- ZrTiRh in Imma: r²SCAN absorption cross section per unit volume of a small sphere in water from 400 to 700 nm 12 μm²/μm³, absorption cross section per unit volume of a small sphere in water from 700 to 1350 nm 3.7 μm²/μm³
- Sc₄Ti₃O₁₂ in P1̄, No. 2: HSE calculated band gap 4.53 eV
- CaY₂Zn₉ in R3̄m, No. 166: r²SCAN Re ε_r at 633 nm wavelength -10, imaginary part of the dielectric constant at a wavelength of 633 nm 10
- BaGaNbO₅ in C2/c, No. 15: r²SCAN E_above_hull 33 meV atom⁻¹, cohesive energy per atom 6.00 eV per atom, ρ_calc 5.45 g/cm³
- Sc₃Mg₃CuGe₂ in P6̄2m, No. 189: r²SCAN (ρλ)_max (worst transport axis) 73.6 ×10⁻¹⁶ Ω m²
- SrCoSn2 in Cmcm, 119Sn Mössbauer spectrum: r²SCAN Sn Mössbauer isomer shift with respect to CaSnO₃ or SnO₂ 1.94 mm/s, quadrupolar splitting for Sn -1.05 mm/s, electric field gradient (EFG) V_zz at tin nuclei 12.5 ×10²¹ V/m², asymmetry parameter η of the Sn EFG tensor 0.27
- LaPt₅Sb in R3̄, No. 148: r²SCAN 5d-projected electron count per La site in the occupied bands 2.1, normalized first moment of the occupied La 5d projected density of states about E_F -3.34 eV, 4f-projected electron count per La site in the occupied bands 0.2, normalized first moment of the occupied La 4f projected density of states about E_F -2.07 eV, 5d-projected electron count per Pt site in the occupied bands 9.0, normalized first moment of the occupied Pt 5d projected density of states about E_F -3.21 eV
- VRuRhPt in Pmmm, No. 47: r²SCAN partial DOS of V 3d states at E_F per eV and V atom 0.48, partial DOS of Ru 4d states at E_F per eV and Ru atom 0.60, partial DOS of Rh 4d states at E_F per eV and Rh atom 0.44, partial DOS of Pt 5d states at E_F per eV and Pt atom 0.24
- La2Be2O5 in C2/c: r²SCAN elastic stiffness constant C44 75.0 GPa, elastic stiffness constant C55 89.6 GPa, elastic stiffness constant C66 73.2 GPa, elastic stiffness constant C15 -40.4 GPa, elastic stiffness constant C25 -16.4 GPa, elastic stiffness constant C35 -9.4 GPa
- CmBr4 in P-1: r2SCAN+rVV10 shifted to the HSE06 gap calculated blueshift of the absorption onset from the bandgap 0.02 eV, absorption threshold for vertical transitions at α = 10 μm⁻¹ 3.27 eV, optical absorption coefficient for vertical transitions at a wavelength of 589 nm 0.00 per μm, theoretical maximum power conversion efficiency of a 0.5 μm thick solar cell from direct absorption 2.9 %
- MgCo₂Al in P4/mmm, No. 123: r²SCAN Re ε_r at 633 nm wavelength -2.2, imaginary part of the dielectric constant at a wavelength of 633 nm 25
- SnP₃O₉ in P6̄c2, No. 188: r²SCAN m_n* parallel to the (001) plane 30 m_0, m_e*[001] 0.51 m_0
- MgHf₂ZrN₄ in Imma, No. 74: r²SCAN Re ε_r at 633 nm wavelength -4.6, imaginary part of the dielectric constant at a wavelength of 633 nm 3.1
- Co₂Rh₃Pt₃ in Pmmm, No. 47: r²SCAN 3d-projected electron count per Co site in the occupied bands 7.5, normalized first moment of the occupied Co 3d projected density of states about E_F -2.97 eV, 4d-projected electron count per Rh site in the occupied bands 8.3, normalized first moment of the occupied Rh 4d projected density of states about E_F -2.88 eV, 5d-projected electron count per Pt site in the occupied bands 8.9, normalized first moment of the occupied Pt 5d projected density of states about E_F -3.82 eV
- C₁₀H₁₄Cl₂N₂O₂Pd in P1̄, No. 2: r2SCAN+rVV10 electric field gradient (EFG) V_zz at nitrogen nuclei 11.2 ×10²¹ V/m², asymmetry parameter η of the N EFG tensor 0.13, absolute value of the nuclear quadrupole coupling constant of nitrogen 5.52 MHz, max. NQR freq. (N) 4.32 MHz, electric field gradient (EFG) V_zz at oxygen nuclei 18.2 ×10²¹ V/m², asymmetry parameter η of the O EFG tensor 0.37
- BaIrGa in P6₃/mmc, No. 194: r²SCAN D(E_F) 0.37 per eV per atom
- C₁₄H₁₈CoN₁₂O₈ in P1̄, No. 2: r2SCAN+rVV10 conduction-band effective mass at 13° from [011̄] 9.2 m_0, conduction-band effective mass at 9° from [011] 27 m_0
- Ca₄AlGe₃ in Pmm2, No. 25: r²SCAN avg. Bader charge (Ca) 1.35 e, avg. Bader charge (Al) -0.39 e, avg. Bader charge (Ge) -1.67 e
- NiTiTe₂ in Cmce, No. 64: r2SCAN+rVV10 formation energy from the elements -0.67 eV per atom
- Ba₂(OH)₂BrCl in P3m1, No. 156: r²SCAN conduction-band effective mass 0.43 m_0
- Ba₂Pd₄InGa₃ in P4̄m2, No. 115: r²SCAN avg. Bader charge (Ba) 1.27 e, avg. Bader charge (Pd) -0.83 e, avg. Bader charge (In) 0.30 e, avg. Bader charge (Ga) 0.16 e
- Pd₂AgAl₃ in P4/mmm, No. 123: r²SCAN mean atoms-in-molecules (AIM) basin volume for Pd 22.3 Å3, mean atoms-in-molecules (AIM) basin volume for Ag 21.1 Å3, mean atoms-in-molecules (AIM) basin volume for Al 7.7 Å3
- InIrCl₆ in C2, No. 5: HSE calculated lowest direct bandgap 3.77 eV, calculated energy gap including spin-orbit interaction 3.63 eV, calculated minimum direct band gap with spin-orbit coupling 3.69 eV
- SrPt₄Si₄ in I4/m, No. 87: r²SCAN (ρλ)_max (worst transport axis) 37.3 ×10⁻¹⁶ Ω m²
- La₂Mg₁₆Bi in R3m, No. 160: r²SCAN mean atoms-in-molecules (AIM) basin volume for La 30.5 Å3, mean atoms-in-molecules (AIM) basin volume for Mg 15.6 Å3, mean atoms-in-molecules (AIM) basin volume for Bi 48.5 Å3
- Y₅SbS₅ in C2/m, No. 12: r2SCAN+rVV10 absorption cross section per unit volume of a small sphere in water from 400 to 700 nm 7.1 μm²/μm³, absorption cross section per unit volume of a small sphere in water from 700 to 1350 nm 26 μm²/μm³
- Sr2CaN in Immm: r2SCAN+rVV10 (ρλ)_max (worst transport axis) 34.0 ×10⁻¹⁶ Ω m², transport spin polarisation -18 %
- Ba₃Pd₄Ag₂ in C2/m, No. 12: r²SCAN elastic stiffness constant C11 75.0 GPa, elastic stiffness constant C12 30.7 GPa, elastic stiffness constant C13 37.7 GPa, elastic stiffness constant C22 103 GPa, elastic stiffness constant C23 44.4 GPa, elastic stiffness constant C33 83.0 GPa
- VCoNiZn in F4̄3m, No. 216: r²SCAN J_s 0.50 T, spin polarization ratio at the Fermi level 98 %
- La₃Rh₂AgIn₃ in P6̄2m, No. 189: r²SCAN elastic stiffness constant C11 108 GPa, elastic stiffness constant C12 59.3 GPa, elastic stiffness constant C13 70.4 GPa, elastic stiffness constant C33 117 GPa, elastic stiffness constant C44 39.5 GPa
- Sc₆Cu₂Ga in Immm, No. 71: r²SCAN mean atoms-in-molecules (AIM) basin volume for Sc 15.7 Å3, mean atoms-in-molecules (AIM) basin volume for Cu 26.0 Å3, mean atoms-in-molecules (AIM) basin volume for Ga 36.2 Å3
- Fr2PbCl4 in I4/mmm: r2SCAN+rVV10 energy separation ΔE to the next valence band 1.63 eV